Computed values

Crystal  Space group  System  Method  Remark  Calculated electronic band gap [eV]  experiment
hexagonal ZnO (zinc oxide)  P6₃mc  -  DD-r²SCANH  -  3.19  ZnO (phase not stated): band gap = 3.4 eV (bulk, experimental value)
tetragonal YSc₂InN₄ (yttrium scandium indium nitride)  P4mm  (001) in-plane biaxial strain of +0.75%  PBE0  -  2.19  -
hexagonal V₅WN₆ (vanadium tungsten nitride)  P6̄2m  -  vdW-DF-cx  -  0.00  -
cubic Ba₃GaO (barium gallium oxide)  Pm3̄m  -  AM05  -  0.00  -
Sr6HfO8  Fm-3m  -  DSH+SOC  -  6.76  -
rhombohedral Cd₄Zn₃S₆Se  R3m  at a pressure of 3 GPa  r2SCAN  -  1.29  -
orthorhombic Al₆PAs₅  C222  (001) in-plane biaxial strain of -1.5%  HSE06  -  1.92  -
rhombohedral SnSb₂S₂Te₂  R3m  ε_[11̄00] = +0.8%, uniaxial  HSE06  -  0.19  -
cubic intermetallic V₃Fe  Pm3̄n  (001) in-plane biaxial strain of -0.75%  PBEsol  -  0.00  -
orthorhombic NH₄I  Imm2  -  HSE06  doubtful: the pseudopotential, basis or grid may have caused an error  7.92  -
Ba2TlSbO6  I4/m  at 12 GPa  mBEEF  -  1.16  -
orthorhombic RbK₃Br₄F₄  Amm2  -  HSE06  -  3.41  -